Computed values

| compound | symmetry | case | experiment | method | remark | result |
|---|---|---|---|---|---|---|
| Ba2CoN2 | C2/m, no. 12 | - | - | vdW-DF-cx | - | net magnetic moment 0.2 μB per atom |
| TaMoC2 | P-3m1, no. 164 | germanium dopant on a carbon site, 1-in-18 replacement | - | r²SCAN | - | density of states within about 0.4 eV of the Fermi level 0.502 states/eV per atom |
| chalcostibite CuSbS2 | Pnma | Ru substituting for Cu, 1 in 8 | CuSbS2 (Pnma): band gap 1.5 eV (direct, p-type) | r²SCANh | - | calculated widest gap near the Fermi level 0.531 eV; calculated gap between filled and empty levels 0.531 eV; net spin moment of the cell 1 μB; largest spin moment on one atom 0.637 μB |
| CaAu | Cmcm, no. 63 | neutral calcium monovacancy, calculated in a cell of 24 atoms | - | HSE06 | - | density of states within about 0.4 eV of the Fermi level 0.395 states/eV per atom |
| InSb3Se6 | P2_1/m, no. 11 | (010) surface plane, 4.1-Å-thick slab | - | PBEsol | - | surface energy 0.2 J/m² |
| Bi2Sb4S2Te7 | P3m1 | Cl substituting for Te (site 5 of 7), 1 in 21 | - | rVV10 | doubtful: the cells may differ in a second way, such as a distortion that only some of them made, so their differences needn't come from the stated change | substitution energy -0.9 eV |
| Fe2NiAs | I4/mmm, no. 139 | (100) surface plane, 3.5-Å-thick slab | - | HSE06 | - | work function 4.1 eV |
| AlB2-type YB2 | - | tantalum dopant on an yttrium site, 1-in-8 replacement | - | r²SCAN | - | density of states within about 0.4 eV of the Fermi level 0.238 states/eV per atom |
| Sc2PtSn | P2_1/m, no. 11 | (010) surface plane, 8.8-Å-thick slab | - | r²SCAN+SOC | - | density of states within about 0.2 eV of the Fermi level 0.462 states/eV per atom |
| Al5P2As2Sb | R3m, no. 160 | (11-20) surface plane, 4.0-Å-thick slab | - | LDA | - | calculated smallest direct gap 1.988 eV |
| RhPt4Al5 | P4/m, no. 83 | - | - | LDA | - | density of states within about 0.2 eV of the Fermi level 0.348 states/eV per atom |
| In2TeS | Pmn2_1, no. 31 | (110) surface plane, 6.3-Å-thick slab | - | PBEsol | - | surface energy 0.1 J/m² |
| MoIr4Cu3Al4 | C2, no. 5 | - | - | PET-OMat-S (machine-learned potential) | - | formation energy -0.3 eV per atom |
| Zr4CoPt | P4/mcc | - | - | PET-OMat-S (machine-learned potential) | without LO-TO splitting | highest zone-center phonon frequency 217 cm⁻¹ |
| MgZr3N | Pm-3m, no. 221 | neutral magnesium monovacancy, 35-atom simulation cell, with respect to the elemental phases | - | r²SCAN | - | formation energy 2.9 eV |
| Pt3Te2 | R32 | (0001) surface, 10.6 Å film | - | PBEsol | - | work function 5.2 eV |
| Ca3InNSb2 | Immm, no. 71 | neutral indium monovacancy, calculated in a cell of 35 atoms | - | r²SCAN | - | density of states within about 0.4 eV of the Fermi level 0.500 states/eV per atom |
| InGa3P2As2 | R3m, no. 160 | neutral native arsenic interstitial, 48-atom simulation cell, with respect to the elemental phases | - | r²SCAN | - | formation energy 3.5 eV |
| W4Os8GaSn3 | I4/mmm, no. 139 | - | - | PET-OMAD-S (machine-learned potential) | - | shear modulus (Hill average) 104.5 GPa; Young's modulus (Hill average) 277.3 GPa; highest zone-centre vibration of the computed cell 241.0 cm⁻¹; Poisson's ratio (Hill average) 0.326; longitudinal speed of sound in a polycrystal 4.731 km/s; transverse speed of sound in a polycrystal 2.402 km/s |
| ZrCuGa | Pnma, no. 62 | - | - | MACE-MPA-0 (machine-learned potential) | - | volume 17 Å³ per atom |
| LiSn7Se8 | I4/mmm | far pair | - | HSE06 | - | calculated gap between filled and empty levels 0.000 eV |
| wurtzite-derived ZnSiN2 | - | tantalum dopant on a zinc site, 1-in-8 replacement | - | r²SCAN+D3(BJ) | doubtful | net spin moment of the cell 3 μB; largest spin moment on one atom 1.114 μB |
| Ti6SiC2F6 | P-31m, no. 162 | - | - | rev-vdW-DF2 | doubtful: the cell and its end members may not have kept one structure | energy of mixing from Ti2CF2 and Ti2SiF2 in the P-3m1 structure 129.8 meV/atom |
| PaCl4 | I4_1/amd, no. 141 | (001) surface plane, 13.1-Å-thick slab | - | r²SCAN | doubtful: it includes the strain energy of another functional's geometry | surface energy 0.0 J/m² |
| Na2CdGe2S6 | Cc, no. 9 | indium dopant on a cadmium site, 1-in-4 replacement | - | r²SCAN | - | lattice constant a 7.327 Å; lattice constant b 12.74 Å; lattice constant c 11.69 Å; mean distance from the doped site to its 4 nearest neighbours 2.479 Å; change in volume per atom 0.327 % |
| Ti6RuFe | I4/mmm | (100) surface, 6.3 Å film | - | r²SCAN | - | mean distance to the nearest neighbour 2.565 Å; distance between the film's outermost nuclei 4.265 Å; shortest distance between two atoms 2.460 Å |
| In8P5As3 | P3m1, no. 156 | neutral indium monovacancy (site 2 of 8), 48-atom simulation cell, with respect to the elemental phases | - | MACE-MPA-0 (machine-learned potential) | - | formation energy 2.6 eV |
| Mn3Sn | P6_3/mmc, no. 194 | (10-10) surface plane, 13.9-Å-thick slab | - | PBEsol | doubtful | density of states within about 0.2 eV of the Fermi level 1.046 states/eV per atom; spin polarisation near the Fermi level 3.64 %; largest spin moment on one atom 2.492 μB |
| GaAl4P2As3 | Imm2, no. 44 | neutral phosphorus monovacancy (next to 4 Al), calculated in a cell of 30 atoms | - | HSE06 | doubtful: the moment doesn't fit the electron count, so bands are partly filled on this k-mesh | calculated widest gap near the Fermi level 0.972 eV; calculated gap between filled and empty levels 0.000 eV; net spin moment of the cell 0.516 μB; largest spin moment on one atom 0.025 μB |
| KRhTe2 | R3m | - | - | PBEsol | - | lowest optical phonon at the zone centre (negative if imaginary) 86.52 cm⁻¹ |
| In4P3Sb | P1, no. 1 | neutral indium monovacancy (site 3 of 4), 32-atom simulation cell, with respect to the elemental phases | - | PBEsol | - | formation energy 2.1 eV |
| beta-PbO2 | P42/mnm | Si substituting for Pb, 1 in 8 | - | LDA | doubtful | calculated gap between filled and empty levels 0.000 eV |